Calculations on Cd3InTa2Pd18 (space group I4mm) with PET-OMAD-S (machine-learned potential) yield a volume of 15 Å³ per atom.